Calculated properties

Nb substituting for Zr at the 180° domain wall on (010) in ferroelectric orthorhombic (Pca2_1) ZrO2, Pbca-type wall (tetragonal X2⁻ mode changes sign, polar layers in register), net charge +1, defect at fractional position (0, 0, 0) of the nonpolar parent, wall area 54 Å² per defect; r²SCAN+rVV10; minimum Nb bond length at the lowest-energy domain-wall site 1.90 Å; Nb Bader charge at the energetically favored wall site 2.89 e; smallest Nb bond length, lower-energy domain 1.90 Å; Bader partial charge of the niobium atom in its preferred domain 2.89 e